Computed values

| crystal | symmetry | system | method | unit-cell parameter a [Å] | c-axis lattice parameter [Å] |
|---|---|---|---|---|---|
| Ni₂AgSn intermetallic | #166 | at a (111) biaxial strain of +1.6% | DFT-PBE | 4.449 | 10.61 |